DFT results

AlCuPt (space group Imma) was studied in LDA, where its E<sub>f</sub> equals -0.49 eV/atom.

Within optB86b-vdW, SnGeSeTe (space group R3m) (remark: doubtful: it includes the strain energy of another functional's geometry) is found to have an E<sub>f</sub> of -0.26 eV/atom.